Calculated properties

Q: What does DFT-PBEsol give for substitutional Zr on the Y site (next to 1 Sn, 6 Y and 7 Zn) in SnY4Zn3 in R-3m (1 in 16)?
A: The substitution energy E_sub is 0.5 eV.

Task: estimate the rVV10 result for substitutional Pb on the Sn site in SnTe (tin(II) telluride) in Pnma (1 in 16).
Answer: substitution energy E_sub -0.1 eV

Task: estimate the DFT-r2SCAN result for Mg substituting for Cu in CuInTe2 in Pmn21 (1 in 8) (remark: doubtful).
Answer: substitution energy E_sub -0.9 eV

Q: What does rMS-RPBEl give for substitutional Sb on the Bi site in BaBiP2Pd4 in P4/mmm (1 in 4) (remark: doubtful: it includes the strain energy of another functional's geometry)?
A: The substitution energy E_sub is -0.5 eV.